formula & case & functional & remark & activation barrier from the separately adsorbed reactants [eV] \\
\hline
Langmuir–Hinshelwood step MoF$_5$* + AlH$_3$* → AlH$_3$F* + MoF$_4$* on Mo(110) & - & RPBE//rev-vdW-DF2 & a reactant or product has no intact minimum; further bonds break past the saddle & 1.06 \\
the reaction Ru(PhEt)(chd)* + O* → Ru(cyclo[CH2CHCHCHCHCH])(PhEt)* + OH* on Ru(10-15) & PhEt: ethylbenzene, chd: 1,3-cyclohexadiene & optB88-vdW//rev-vdW-DF2 & the same calculation in rev-vdW-DF2 missed its lab check; a bond is so stretched that an adsorbate may be little more than its pieces; the barrier may be far too high, as the path may not begin at the reactant's lowest pose & 1.62 \\